First-principles data

According to DFT-r2SCAN, corundum-type In2O3 (R-3c) has a bulk modulus of 176 GPa. Experiment gives In2O3 (R-3c) a bulk modulus of 215.1 GPa (hexagonal).
At the DFT-r2SCAN level, Hg7P6Br4 (P21/c) shows a bulk modulus of 35 GPa.
According to DFT-r2SCAN, BaAu (Pnma) has a bulk modulus of 34 GPa.
At the DFT-r2SCAN level, RbBO2 (R-3c) shows a bulk modulus of 33 GPa.